Simulation summary

Compound & Space group & System & Method & Computed band-gap energy [eV] \\
\hline
ScGa3O6 (scandium gallium oxide) & Cm & - & HSEsol & 4.14 \\
Ta4Nb4As3P5 & Pm & -0.8% uniaxial strain parallel to [100] & PBE & 0.00 \\